Calculated properties

compound  symmetry  system  method  remark  result
TiVCoAl  F-43m  (110) surface, 8.4 Å film  r²SCAN  doubtful  work function 4.34 eV
SbP  P-1  neutral O interstitial, 36-atom cell, Sb-rich  LDA  -  formation energy -1.11 eV
(100) Ba5Se4Te surface  Immm  9.4 Å thick layer  HSE06  -  theoretical smallest direct gap 2.620 eV
Hf2Ta5NbC8  R3m  Zr substituting for Hf (site 2 of 2), 16.7% Zr  MS-B86bl  -  density of states within about 0.4 eV of the Fermi level 0.283 states/eV per atom
BaZrO3  Imma  Ta substituting for Zr, 1 in 8  GGA-PBEsol  doubtful: the cell's symmetry or starting geometry may have kept it from a lower structure  lattice constant a 5.891 Å; lattice constant b 8.342 Å; lattice constant c 5.891 Å
(10-10) BaAu5 surface  P6/mmm  8.0 Å thick layer  PET-OMAD-S (machine-learned potential)  -  surface energy 1.06 J/m²
In3Ag5  Amm2  -  HSE06  -  density of states within about 0.4 eV of the Fermi level 0.248 states/eV per atom; energy of mixing from Ag and In in the P63/mmc structure -61.67 meV/atom
GdMn4Cu3O12  Im-3  -  GGA-PBEsol  -  lattice constant a 7.182 Å
(11-20) Hg2ZnTe3 surface  P3m1  6.7 Å thick layer  GGA-PBEsol  -  electron affinity 3.98 eV
(110) CoPt2Pd surface  P4/mmm  5.7 Å thick layer  PBEsol+DMFT  -  largest lasting moment of a d shell in the paramagnet 1.817 μB; largest instantaneous moment of a d shell 2.000 μB
(11-20) Co4NiCu2 surface  R3m  3.7 Å thick layer  r²SCAN+rVV10  -  density of states within about 0.2 eV of the Fermi level 0.614 states/eV per atom; largest spin moment on one atom 2.135 μB
WNi7  P-6m2  Mn substituting for Ni (site 3 of 3), 1 in 21  r²SCAN  doubtful: the cells may be in different spin or electronic states, so their differences needn't come from the stated change  density of states within about 0.4 eV of the Fermi level 1.076 states/eV per atom; net spin moment of the cell 6.457 μB
La4RuGa2  P1  -  HSE06  -  density of states within about 0.4 eV of the Fermi level 0.637 states/eV per atom
CdZn4SeTe4  Cm  -  r²SCAN  -  lattice constant a 7.501 Å; lattice constant b 21.54 Å; lattice constant c 4.325 Å
MnP-type IrSi  Pnma  (110) surface, 9.8 Å film  GGA-PBEsol  -  theoretical band gap 0.00 eV
(100) In4AlPAs4 surface  I-4m2  8.4 Å thick layer  r²SCAN  -  ionization potential 5.25 eV